DFT results

Crystal & Symmetry & System & Method & Remark & Result \\
\hline
pseudobrookite-type Ga$_2$TiO$_5$ & - & ion: Cu, by: interstitial, directions: 1 & r2SCAN (on a learned potential's structures, which DFT didn't relax again where its forces were small, with any size correction from that potential's own relaxations) & here with no correction for the supercell's size & interstitial Cu migration barrier along the lowest-energy path 1.077 eV \\
NaFeSnO4 & Pmc21 & (010) surface & the study of adsorption in HSE06+D4 (starting from r2SCAN's structures) & - & OH adsorption energy (HSE06+D4) 1.38 eV \\